DFT results

Task: estimate the SevenNet-0 (machine-learned potential) result for a neutral vacancy on the Sb sublattice (VSb) (site 1 of 2) in In₇As₅Sb₂ in Cm, no. 8 (42-atom cell, μ_i = μ_i(pure element)).
Answer: formation energy 1.01 eV

Q: What does DFT-r2SCAN give for a neutral H interstitial in Y10Ga3Sb3 in P-62m (32-atom cell, from the pure elements)?
A: The formation energy is -0.87 eV.

Q: What does r2SCAN+SOC give for neutral H in an interstitial position (Hᵢ) in Hf₃Zr₃NiSb₂ in P31m, no. 157 (27-atom cell, μ_i = μ_i(pure element)) (remark: doubtful: it includes the strain energy of another functional's geometry)?
A: The formation energy is -0.56 eV.

Task: estimate the PET-OMAD-S (machine-learned potential) result for a neutral Ca-on-Pd antisite defect (CaPd) (4-fold site) in Ca₂PtPd₃Si₄ in P4̄m2, no. 115 (40-atom cell, μ_i = μ_i(pure element)).
Answer: formation energy 1.75 eV